Calculated properties

- polar orthorhombic (Pca21) Hf0.5Zr0.5O2 with N on 9.38% of the anion sites and compensating vacancies on 4.69% of the O sites, stress-free, one quasi-random Hf16Zr16O55N6 cell: r2SCAN+rVV10 (remark: a more distorted form of the stress-free polar phase is lower) ECN of N 3.8, average length of bonds to N 2.146 Å
- layered hexagonal (held flat) AlN with Ca on 8.33% of the cation sites and V on 4.17% of the cation sites, stress-free, one quasi-random Al42Ca4V2N48 cell: r2SCAN+rVV10 ECN of N 4.3, average length of bonds to N 1.953 Å
- rock salt Al0.75Sc0.25N with Be on 18.8% of the cation sites and compensating vacancies on 6.25% of the N sites, stress-free, one quasi-random Al27Sc12Be9N45 cell: r2SCAN+rVV10 ECN of N 4.8, average length of bonds to N 1.984 Å
- In-doped wurtzite Al₀.₆₇Sc₀.₃₃N with In on 12.5% of cation sites, cell and ions relaxed to zero stress, single Al₂₆Sc₁₆In₆N₄₈ SQS cell: r2SCAN+rVV10 ECN of N 3.7, average length of bonds to N 1.972 Å
- Ga-doped wurtzite Al₀.₇₅Sc₀.₂₅N with Ga on 16.7% of cation sites, (0001) growth plane, +3% biaxial strain, disorder represented by a single quasi-random Al₂₈Sc₁₂Ga₈N₄₈ supercell: r2SCAN+rVV10 ECN of N 3.8, average length of bonds to N 1.964 Å
- layered hexagonal (held flat) Al0.67Sc0.33N with Mg on 18.8% of the cation sites and compensating vacancies on 6.25% of the N sites, stress-free, one quasi-random Al23Sc16Mg9N45 cell: r2SCAN+rVV10 ECN of N 4.5, average length of bonds to N 2.027 Å
- Al₀.₇₅Sc₀.₂₅N with 4.17% cation-site Lu doping in the layered-hexagonal (h-BN-type) phase, layers held planar, cell and ions relaxed to zero stress, single Al₃₄Sc₁₂Lu₂N₄₈ SQS cell: r2SCAN+rVV10 ECN of N 4.5, average length of bonds to N 2.006 Å
- Mg-Ta co-doped wurtzite AlN with 25% Mg and 12.5% Ta on the cation sites, (0001) growth plane, +1% biaxial strain, disorder represented by a single quasi-random Al₃₀Mg₁₂Ta₆N₄₈ supercell: r2SCAN+rVV10 ECN of N 3.8, average length of bonds to N 1.940 Å
- zb-Al₀.₇₅Sc₀.₂₅N supercell with Mg substituted at 6.25% of the cation positions and 2.08% of the N positions emptied to compensate, cell and ions relaxed to zero stress, single Al₃₃Sc₁₂Mg₃N₄₇ SQS cell: r2SCAN+rVV10 ECN of N 3.9, average length of bonds to N 1.939 Å
- In-substituted Ga₀.₇₅Sc₀.₂₅N in the rocksalt structure (In cation-site fraction 16.7%), cell and ions relaxed to zero stress, single Ga₂₈Sc₁₂In₈N₄₈ SQS cell: r2SCAN+rVV10 ECN of N 5.8, average length of bonds to N 2.172 Å
- rock salt-type AlN:Zn,W (25% Zn, 8.33% W, relative to all cations), cell and ions relaxed to zero stress, single Al₃₂Zn₁₂W₄N₄₈ SQS cell: r2SCAN+rVV10 ECN of N 5.6, average length of bonds to N 2.054 Å
- Be-Zr co-doped wurtzite GaN with 16.7% Be and 16.7% Zr on the cation sites, cell and ions relaxed to zero stress, single Ga₃₂Be₈Zr₈N₄₈ SQS cell: r2SCAN+rVV10 ECN of N 3.9, average length of bonds to N 1.939 Å
- wurtzite AlN with Be on 16.7% of the cation sites and Si on 16.7% of the cation sites, stress-free, one quasi-random Al32Be8Si8N48 cell: r2SCAN+rVV10 ECN of N 3.8, average length of bonds to N 1.837 Å
- Al₀.₆₇Sc₀.₃₃N with 8.33% cation-site La doping in the layered-hexagonal (h-BN-type) phase, layers held planar, film constrained in plane to the (0001) net of the wurtzite phase, equibiaxial strain -2%, alloy modeled by one Al₂₈Sc₁₆La₄N₄₈ SQS: r2SCAN+rVV10 ECN of N 3.3, average length of bonds to N 1.912 Å
- Al₀.₇₅Sc₀.₂₅N with 16.7% cation-site Gd doping in the layered-hexagonal (h-BN-type) phase, layers held planar, cell and ions relaxed to zero stress, single Al₂₈Sc₁₂Gd₈N₄₈ SQS cell: r2SCAN+rVV10 ECN of N 4.1, average length of bonds to N 2.038 Å
- AlN, layered hexagonal, buckling suppressed by constraint, cation-site dopants Li (4.17%) and Ti (8.33%), cell and ions relaxed to zero stress, single Al₄₂Ti₄Li₂N₄₈ SQS cell: r2SCAN+rVV10 ECN of N 4.7, average length of bonds to N 1.953 Å
- Y-doped wurtzite Ga₀.₇₅Sc₀.₂₅N with Y on 4.17% of cation sites, cell and ions relaxed to zero stress, single Ga₃₄Sc₁₂Y₂N₄₈ SQS cell: r2SCAN+rVV10 ECN of N 3.9, average length of bonds to N 1.987 Å
- Li-Ta co-doped wurtzite AlN with 8.33% Li and 8.33% Ta on the cation sites, cell and ions relaxed to zero stress, single Al₄₀Li₄Ta₄N₄₈ SQS cell: r2SCAN+rVV10 ECN of N 3.9, average length of bonds to N 1.903 Å
- Al₀.₆₇Sc₀.₃₃N with 8.33% cation-site Y doping in the layered-hexagonal (h-BN-type) phase, layers held planar, cell and ions relaxed to zero stress, single Al₂₈Sc₁₆Y₄N₄₈ SQS cell: r2SCAN+rVV10 ECN of N 4.4, average length of bonds to N 2.039 Å
- Mg-Si co-doped wurtzite GaN with 4.17% Mg and 4.17% Si on the cation sites, cell and ions relaxed to zero stress, single Ga₄₄Mg₂Si₂N₄₈ SQS cell: r2SCAN+rVV10 ECN of N 3.9, average length of bonds to N 1.934 Å
- cubic zinc-blende Al₀.₆₇Sc₀.₃₃N with Ge substituted on 18.8% of the cation sites and 6.25% of the cation sites left vacant for charge compensation, cell and ions relaxed to zero stress, single Al₂₀Sc₁₆Ge₉N₄₈ SQS cell: r2SCAN+rVV10 ECN of N 3.5, average length of bonds to N 1.934 Å
- B3-type GaN with cation-site occupancies of 16.7% Mg and 16.7% Ti, cell and ions relaxed to zero stress, single Ga₃₂Mg₈Ti₈N₄₈ SQS cell: r2SCAN+rVV10 ECN of N 3.9, average length of bonds to N 1.958 Å
- Mg-Zr co-doped wurtzite GaN with 16.7% Mg and 16.7% Zr on the cation sites, (0001) growth plane, -2% biaxial strain, disorder represented by a single quasi-random Ga₃₂Mg₈Zr₈N₄₈ supercell: r2SCAN+rVV10 ECN of N 3.9, average length of bonds to N 1.972 Å
- GaN, layered hexagonal, buckling suppressed by constraint, cation-site dopants Ca (25%) and Ti (25%), cell and ions relaxed to zero stress, single Ga₂₄Ca₁₂Ti₁₂N₄₈ SQS cell: r2SCAN+rVV10 ECN of N 3.6, average length of bonds to N 2.019 Å